DFT-PBEsol run on Ca₃Ag₂Al₇ (R-3m), neutral Ca vacancy (V_Ca) (20-fold site), 48-atom cell finished: N(E) within ~0.4 eV of EF = 0.408 states/eV per atom
r2SCAN-L run on Sc₂O₃ (R-3c) finished: ΔEf = -3.72 eV per atom [measured: Sc2O3 (C-type, Ia-3): formation enthalpy = -3.951 eV/atom]
PET-OMAD-S+D3(BJ) (machine-learned potential) run on Sb₆S₃Se₂Te₄ (Cm) (remark: without LO-TO splitting) finished: highest Γ-point phonon frequency = 247 cm⁻¹
hybrid DFT (HSE06) run on La₈Pt₅AuPb₂ (Fmm2) (remark: doubtful: it includes the strain energy of another functional's geometry) finished: ΔH_mix relative to La₄Au₃Pb (Pmm2) and La₄Pt₃Pb (Pmm2) = 8.033 meV per atom